DFT results

non-crystalline In–Ga–Zn oxide with [In]:[Ga]:[Zn] = 1:3:6, O atom (bonded to 2 Ga and 1 Zn; 2.90 Å from the defect) at an O vacancy holding two H (charge +2; as one H on metal and a hydroxyl; the missing O was bonded to 2 Ga and 1 Zn; nearest metals Ga at 1.8 Å, Ga at 1.9 Å, Zn at 2.6 Å, Zn at 3.2 Å and Ga at 3.4 Å)
functional: r²SCAN
remark: not checked against measurements; a learned potential made the glass; without the cell's charged background, about 0.2 eV higher per unit of positive charge; with the core hole its sign may differ
O 1s BE shift (initial state only) vs. mean O BE of the defect-free film: 0.00 eV
initial-state ΔBE(O 1s) vs. the same atom without the defect: 0.08 eV

unmodified (001) face of monoclinic-phase HfO2, etch step *HfBr + HBr(g) → *HfBr-Br + H (on 1 O), where Br is shared with Hf (HBr splitting its H-Br bond; once the site has reacted with 1 HBr), periodic surface cell, 1.06 nm² in area
functional: r2SCAN+rVV10
remark: the surface is metastable, as it has a lower form
zero-point energy contribution to the adsorption energy prior to reaction: 0.05 eV
change in zero-point energy from the separated reactants to the product: 0.17 eV